Simulation summary

[r²SCAN shifted to the HSE06 gap] TlIO4 (I41/a): refractive index at 589 nm (E ⊥ c) = 2.09, refractive index n in the crystallographic c direction at λ = 589 nm = 2.11
[r2SCAN] Y2RhIrGa (Imm2): reflectivity at 450 nm = 45 %, reflectivity at 550 nm = 42 %, reflectivity at 633 nm = 50 %, reflectivity at 650 nm = 51 %